Q: What does HSE06 give for alpha-NiMoO₄ (under biaxial strain of +2.4% in the (001) plane)?
A: The mean atomic volume is 12.6 A^3/atom.

Q: What does LDA+U give for TlFeCl₆ (thallium iron chloride) in R3̄, #148 (spin spiral with a rotation angle of 120°)?
A: The net spin moment is 0.00 Bohr magnetons per atom.

Q: What does PBEsol give for θ-Al2Cu in I4/mcm (-2.25% uniaxial strain along [100])?
A: The average DOS within approximately ±0.2 eV of the Fermi level is 0.342 states/eV per atom, the total energy per atom referenced to zero strain is 3.425 meV atom⁻¹ and the uniaxial stress (+ tensile, − compressive) is -3.066 GPa.

Q: What does MACE-MPA-0 (machine-learned potential) give for intermetallic Mg₂CoZn₃ in R3̄m, #166?
A: The mean atomic volume is 15.4 A^3/atom.

Task: estimate the HSE06 result for Be₂Sn₂P₃Bi in C2, #5.
Answer: mean atomic volume 21.9 A^3/atom

Task: estimate the PBEsol result for Be₃HgS₄ (beryllium mercury sulfide) in P4̄3m, #215.
Answer: C44 47.50 GPa, ν_VRH 0.302, longitudinal wave velocity of the polycrystalline aggregate 5.603 km/s, transverse sound velocity vt of the polycrystalline aggregate 2.986 km/s and Debye temperature (elastic) 387.8 K

Q: What does r2SCAN+D3(BJ) give for InSbSe₂Te in P3m1, #156?
A: The a-axis length is 4.066 Å, the c-axis length is 9.812 Å, the ρ is 6.173 g/cm^3 and the mean nearest-neighbor separation is 2.836 Å.

Task: estimate the evGW0@r2SCAN result for Ge₂SeTe in Pmn2₁, #31 (under biaxial strain of +1.2% in the (010) plane).
Answer: calculated min. direct gap 1.105 eV

Task: estimate the WC result for LaCoAl4 in Cmcm (remark: doubtful: it includes the strain energy of another functional's geometry).
Answer: E_f -0.48 eV/atom

Task: estimate the DD-r2SCANH result for SnBr₂ (tin bromide) in Pnma, #62 (+3% strain along the [001] axis, no transverse cell relaxation).
Answer: calculated bandgap 3.67 eV
Experiment gives unstrained SnBr2 (Pnma) a band gap of 3.4 eV.

Task: estimate the SCAN result for intermetallic Ru₆Al₅Pb in Cmmm, #65.
Answer: average DOS within approximately ±0.4 eV of the Fermi level 0.697 states/eV per atom

Task: estimate the GFN1-xTB (tight binding) result for Nb₂MoWS₆Se₂ in P1, #1.
Answer: mean atomic volume 16.8 A^3/atom

Task: estimate the SCAN0 result for MnCr2SnO6 in R3.
Answer: calculated bandgap 4.38 eV

Q: What does optB88-vdW give for TlHgBr₃ (thallium mercury bromide) in Pm3̄m, #221?
A: The mean atomic volume is 34.3 A^3/atom.

Task: estimate the r2SCAN result for Ca2TiSe4 in Cmmm.
Answer: direction-averaged hole mass mh (harmonic mean) 0.349 m0 and optical transition energy (median) 3.442 eV

Task: estimate the HSE06 result for Pb₂LaTaO₆ (lead lanthanum tantalum oxide) in R3̄, #148.
Answer: calculated min. direct gap 3.964 eV, arithmetic mean of the Voigt and Reuss shear moduli 40.09 GPa, Young's modulus E in the Hill approximation 105.6 GPa, C11 154.8 GPa, C12 90.09 GPa and C13 58.67 GPa